DFT results

A 2D sheet of Sn2Te3 (space group Pnma) (1-layer) was studied in r²SCAN+rVV10, where its cleavage energy equals 0.4 J m⁻². Within HISS, ZrTi2Sn2Se10 (space group C2/m) is found to have a computed smallest valence-to-conduction band gap at the same k-point of 1.189 eV. Within r2SCAN meta-GGA, V3SiC(110) surface (space group Cmcm) (11.5-Å-thick slab) is found to have a density of states within about 0.2 eV of the Fermi energy of 0.663 states/eV per atom. Within PET-OMAD-S (machine-learned potential), a Sb-for-Sn substitution (site 3 of 3) in PdSn4 (space group C2/m) (site fraction 1/24) (remark: doubtful) is found to have an energy of substitution of 0.1 eV. A (110)-oriented film of Sr2Cu (about 8 Å thick, with gold in place of the outermost copper) was studied in HSE06 hybrid DFT, where its density of states within about 0.2 eV of the Fermi energy equals 0.847 states/eV per atom. Within PET-OMat-S (machine-learned potential), VCrFe10Pd4 (space group Cmmm) (remark: doubtful: it relaxed to a cell whose proportions differ from the given one's by over 8%) is found to have a formation energy per atom of 0.0 eV per atom. Within HSE06+D3(BJ), Sr substituting for Ta (site 3 of 3) in TaSe2 (space group P-6m2) (1 in 16) is found to have a density of states within about 0.4 eV of the Fermi energy of 0.456 states/eV per atom. A Cl-for-O substitution (6-fold site) in Ca4O3F2 (space group C2/m) (site fraction 1/9) was studied in DFT (PBEsol) (remark: doubtful: two programs disagree under PBEsol), where its energy of substitution equals 3.5 eV.